First-principles data

| crystal | space group | method | result |
|---|---|---|---|
| Zr$_{6}$TiBi$_{2}$ | P$\bar{6}$2m | HSEsol | elastic constant C33 125.1 GPa; elastic constant C44 73.86 GPa; Poisson's ratio (Hill average) 0.292 |
| Ca$_{4}$Sb$_{2}$N | I4/mmm | DFT (PBEsol) | elastic constant C33 99.01 GPa; elastic constant C44 14.37 GPa; Poisson's ratio (Hill average) 0.287; longitudinal speed of sound in a polycrystal 4.628 km/s; transverse speed of sound in a polycrystal 2.528 km/s; elastic Debye temperature 285.9 K |
| CoAuCuSn$_{3}$ | P$\bar{3}$m1 | DFT (PBEsol) | elastic constant C33 181.0 GPa; elastic constant C44 62.54 GPa; Poisson's ratio (Hill average) 0.327; longitudinal speed of sound in a polycrystal 4.080 km/s; transverse speed of sound in a polycrystal 2.069 km/s; elastic Debye temperature 259.8 K |
| Ti$_{2}$Rh$_{3}$Cu | P$\bar{3}$m1 | DFT (PBEsol) | elastic constant C33 350.7 GPa; elastic constant C44 60.15 GPa; Poisson's ratio (Hill average) 0.359; longitudinal speed of sound in a polycrystal 5.720 km/s; transverse speed of sound in a polycrystal 2.683 km/s; elastic Debye temperature 375.9 K |
| Zr2TaC2N | P3m1 | DFT (PBEsol) | elastic constant C33 475.6 GPa; elastic constant C44 204.9 GPa; Poisson's ratio (Hill average) 0.227; longitudinal speed of sound in a polycrystal 7.423 km/s; transverse speed of sound in a polycrystal 4.414 km/s; elastic Debye temperature 638.1 K |
| Ba2Pd6GeAs | R-3m | DFT (PBEsol) | elastic constant C33 129.7 GPa; elastic constant C44 20.87 GPa; Poisson's ratio (Hill average) 0.377; longitudinal speed of sound in a polycrystal 3.987 km/s; transverse speed of sound in a polycrystal 1.771 km/s; elastic Debye temperature 215.1 K |
| Re$_{3}$CdGe$_{2}$ | P6/mmm | DFT (PBEsol) | elastic constant C33 320.8 GPa; elastic constant C44 60.84 GPa; Poisson's ratio (Hill average) 0.310; longitudinal speed of sound in a polycrystal 4.951 km/s; transverse speed of sound in a polycrystal 2.598 km/s; elastic Debye temperature 332.1 K |
| LaCoPoO$_{6}$ | P312 | DFT (PBEsol) | elastic constant C33 169.9 GPa; elastic constant C44 56.80 GPa; Poisson's ratio (Hill average) 0.332; longitudinal speed of sound in a polycrystal 5.537 km/s; transverse speed of sound in a polycrystal 2.777 km/s; elastic Debye temperature 389.4 K |